DFT results

LiIn$_{2}$SbTe$_{2}$ (I$\bar{4}$m2, No. 119) was studied in r2SCAN+rVV10, where its total magnetic moment per atom equals 0.00 μB per atom.
Within DFT-HSE06, BaLa2O4 (P21/m) is found to have a theoretical E$_{gap}$ of 4.65 eV.
The (10-12) surface of ThCoNiH2 (P63/mmc) was studied in RPBE, where its RPBE molecular adsorption energy of N$_{2}$ equals -0.42 eV.
Within DFT-r2SCAN, Sc15Hf6Hg4Cd2B36 (C2/m) is found to have a ρ$_{calc}$ of 7.15 g cm⁻³, a signed distance to the hull of all other phases (positive above) of 29 meV per atom, a cohesive energy of 6.02 eV per atom and a DOS at the Fermi level of 0.30 per eV per atom.